According to PBEsol, the (0 0 1) surface of Mg4Co [C2/c] (3.9 Å film) has a calculated energy band gap of 0.00 eV.

According to PBEsol, the (0 1 0) surface of ordered Ga0.75Al0.25N [Cm] (4.7 Å film) has a calculated energy band gap of 1.46 eV. When Ga0.75Al0.25N (alloy, amorphous) is measured, the optical gap is 4.1 eV (film, from transmission cutoff near 300 nm, UV-visible transmission).

At the mBEEF level, Rh2Cu5 [C2/c] shows a calculated energy band gap of 0.00 eV.

At the HSE06 level, the (001) surface of CaAg4P2 [P42/mnm] (8.2 Å film) shows a calculated energy band gap of 0.00 eV.

At the HSE06 level, the (1 0 0) surface of RbBa2TaO5 [Immm] (6.1 Å film) shows a calculated energy band gap of 3.10 eV.

According to HSE12, Cu4Cd3SnBi4 [P-43m] has a calculated energy band gap of 0.00 eV.

At the r2SCAN+rVV10 level, the (100) surface of WCo2Ni [I4/mmm] (9.0 Å film) shows a calculated energy band gap of 0.00 eV.

At the r2SCAN level, the (1 0 1) surface of Ta2Rh2In [I4/mmm] (9.3 Å film) shows a calculated energy band gap of 0.00 eV.

According to HSE06, Na5AgAs2S8 [Pm] has a calculated energy band gap of 2.90 eV.

According to HSE06, the (11-20) surface of LaPdAuAg [R3m] (9.2 Å film) has a calculated energy band gap of 0.00 eV.

According to HSE06+D3(BJ), a 2D sheet of ScBi4SbTe9 [Cm] (2 layers) has a calculated energy band gap of 1.09 eV.

At the r2SCAN level, the (1 0 0) surface of Mg2Ru2Sn [P4/mbm] (6.6 Å film) shows a calculated energy band gap of 0.00 eV.